Simulation summary

CuSn₄ (Ccce, #68), -1% axial strain in the [010] direction
functional: r²SCAN
electronic density of states near the Fermi level (within about 0.2 eV): 0.395 states/eV per atom
applied uniaxial stress (σ > 0 for tension): -0.972 GPa

VCu₇ (Fm3̄m, #225)
functional: PET-OMat-S (machine-learned potential)
atomic volume: 12 Å3/atom

Lu₂B₃C (Imm2, #44)
functional: PET-OMAD-S (machine-learned potential)
lowest zone-center optical phonon frequency (negative if imaginary): 160.7 cm-1

PbHg₂MgTe₃S (P1, #1)
functional: GGA-PBEsol
E_f: -0.3 eV atom⁻¹

RaSrPd2O6 (P3m1)
functional: MS1
calculated electronic band gap: 2.2 eV

Cu₂InBTe₂Se₂ (P1, #1)
functional: HISS
atomic volume: 23 Å3/atom

LaAuCdSb2 (P3m1), on the lattice of LaAuZnSb2
functional: HSE06
calculated Eg (direct): 0.524 eV

SnHgSe2 (R3m)
functional: DD-r2SCANH
calculated Eg (direct): 0.770 eV

antifluorite Li₂O, +1.5% axial strain in the [001] direction
functional: PBEsol+D3(BJ)
E_strained − E_unstrained: 1.155 meV per atom
applied uniaxial stress (σ > 0 for tension): 3.128 GPa

CaIrRh (Imma, #74)
functional: MS-B86bl
electronic density of states near the Fermi level (within about 0.2 eV): 0.948 states/eV per atom

half-Heusler MgPtSb (F-43m), +1% biaxial strain in the (110) plane
functional: GGA-PBEsol
remark: without LO-TO splitting
highest phonon wavenumber at q = 0 (without LO–TO splitting): 239 cm-1

LiNiBr₄ (I4̄, #82)
functional: PET-OMat-S (machine-learned potential)
atomic volume: 33 Å3/atom

MgVI4 (P2/m)
functional: r2SCAN+D3(BJ)
magnetic moment per atom: 0.5 Bohr magnetons per atom

SrCu2SiS3Se (P1)
functional: GGA-PBEsol
transverse acoustic velocity vT in polycrystalline form: 2.315 km/s
ΘD (elastic): 280.8 K

SrZnO₂ (Pnma, #62)
functional: GGA-PBEsol
lowest zone-center optical phonon frequency (negative if imaginary): 42.14 cm-1

AlTe (Fm3̄m, #225), +1.5% axial strain in the [001] direction
functional: LDA
electronic density of states near the Fermi level (within about 0.2 eV): 0.432 states/eV per atom
average electron speed at the Fermi level: 9.937 10⁵ m/s
E_strained − E_unstrained: 1.658 meV per atom
applied uniaxial stress (σ > 0 for tension): 1.531 GPa

MgGa2Te3Se (P1)
functional: SevenNet-l3i5 (machine-learned potential)
bulk modulus: 27 GPa

Hf₂TiFe₆Sn₃ (Immm, #71)
functional: r²SCAN
atomic volume: 14 Å3/atom

NbMo₄ (R3̄m, #166)
functional: r²SCAN
remark: without LO-TO splitting
highest phonon wavenumber at q = 0 (without LO–TO splitting): 247 cm-1

InAl2Sb3 (Imm2)
functional: GLLB-SC
hole effective mass (harmonic mean over directions): 0.170 m_0

MgPdZn2 (I4/mmm)
functional: PET-MAD-S 1.6 (machine-learned potential)
G_Hill: 28.12 GPa
polycrystalline Young's modulus (Hill): 76.60 GPa
elastic stiffness coefficient c11: 106.8 GPa
elastic stiffness coefficient c12: 100.8 GPa
elastic stiffness coefficient c13: 70.49 GPa
elastic stiffness coefficient c33: 135.1 GPa

Cs₂TaOCl₅ (I4mm, #107)
functional: r²SCAN
remark: doubtful
CBM effective mass: 1.76 m_0

Mn₂IrIn (F4̄3m, #216)
functional: mBEEF
remark: not the ground state
E_f: -0.2 eV atom⁻¹

Re2NiSn3 (Cmmm)
functional: PBEsol+DMFT
calculated electronic band gap: 0.0 eV

CuMgAs (P6₃mc, #186)
functional: GGA-PBEsol
bulk modulus: 62 GPa

CsYTe₂ (P6₃/mmc, #194)
functional: GGA-PBEsol
atomic volume: 38 Å3/atom

chalcopyrite AgGaTe₂, [100]–[001] shear strain: +3.6%
functional: r²SCAN
lowest zone-center optical phonon frequency (negative if imaginary): 30.20 cm-1

In₃Ga₃As₂Sb₄ (P3m1, #156)
functional: SevenNet-l3i5 (machine-learned potential)
E_f: -0.1 eV atom⁻¹

SrCa₃Bi₆ (C2, #5)
functional: GGA-PBEsol
E_f: -0.7 eV atom⁻¹

2H-TaS₂, (0001) biaxial strain, ε = +3%
functional: r2SCAN+D3(BJ)
lattice parameter along the a axis: 3.419 Å
unit-cell edge length c: 12.00 Å
D_calc: 6.700 g/cc
mean nearest-neighbor separation: 2.493 Å
shortest Ta nearest-neighbour distance: 2.493 Å
largest Ta–ligand distance in the first coordination shell: 2.493 Å
lab value: unstrained TaS2 (hexagonal, P63/mmc): a = 3.314 Å, density = 6.86 g/cm³

Mg4TeS2Se (Pmm2)
functional: optB88-vdW
CBM effective mass: 0.25 m_0

KNa₂Au₃P₂ (R3̄m, #166), [11̄00]–[0001] shear strain: +4.5%
functional: r²SCAN
lowest zone-center optical phonon frequency (negative if imaginary): 27.82 cm-1